Ag2 Ga1 Ge1 Sr1 [I4mm] by MACE-MPA-0 (machine-learned potential) (remark: without LO-TO splitting) => top zone-centre optical mode 173 cm⁻¹
As2 S4 Sr1 [P1] by HSE06 => calculated width of the largest electronic gap close to EF 2.178 eV, calculated energy of the lowest unoccupied state relative to the highest occupied state 2.178 eV